1. Rb3SbSe3 [P213, no. 198]: r²SCAN+rVV10 B/G ratio 1.91, longitudinal wave speed c_L 2.51 km s⁻¹, transverse elastic wave velocity v_t 1.40 km s⁻¹, average speed of sound 1.55 km s⁻¹, characteristic Debye temperature Θ 139 K, amorphous limit of the lattice thermal conductivity 0.27 W/mK
2. barium cadmium arsenide Ba2Cd2As3 [C2/m, no. 12]: r²SCAN+rVV10 B/G ratio 1.60, longitudinal wave speed c_L 3.84 km s⁻¹, transverse elastic wave velocity v_t 2.24 km s⁻¹, average speed of sound 2.48 km s⁻¹, characteristic Debye temperature Θ 242 K, amorphous limit of the lattice thermal conductivity 0.49 W/mK
3. bismuth cadmium sulfide Bi2CdS4 [C2/m, no. 12]: r²SCAN+rVV10 B/G ratio 2.32, longitudinal wave speed c_L 3.20 km s⁻¹, transverse elastic wave velocity v_t 1.67 km s⁻¹, average speed of sound 1.87 km s⁻¹, characteristic Debye temperature Θ 192 K, amorphous limit of the lattice thermal conductivity 0.43 W/mK
4. stannite copper magnesium tin selenide: r²SCAN B/G ratio 2.68, longitudinal wave speed c_L 4.19 km s⁻¹, transverse elastic wave velocity v_t 2.09 km s⁻¹, average speed of sound 2.35 km s⁻¹, characteristic Debye temperature Θ 242 K, amorphous limit of the lattice thermal conductivity 0.56 W/mK